Calculated properties

formula & system & functional & remark & ¹¹⁵In isotropic hyperfine coupling constant [MHz] & principal value of A(¹¹⁵In) with the smallest magnitude [MHz] & A_mid(¹¹⁵In) (hyperfine principal value of intermediate magnitude) [MHz] & largest-magnitude principal value of the ¹¹⁵In hyperfine tensor [MHz] \\
\hline
a-InGaZnO4 (low density, 5.53 g/cc) & In atom (neighbours O at 2.06, 2.13, 2.18, 2.21, 2.22 and 2.33 Å; nearest metal Ga at 3.02 Å; 3.66 Å from the defect) at an O vacancy holding one H (charge 0; as H on metal; the missing O was bonded to 3 In and 1 Ga; nearest metals Ga at 1.9 Å, In at 2.6 Å, In at 2.6 Å, In at 3.2 Å and Ga at 3.2 Å) & r²SCAN & not checked against measurements; a learned potential made the glass; this method's Ga and In couplings were 30 to 70% too small in two measured radicals; the isotropic part lacks core polarization; this form is never the stable one in HSE06 & 26.0 & 23.5 & 24.1 & 30.4 \\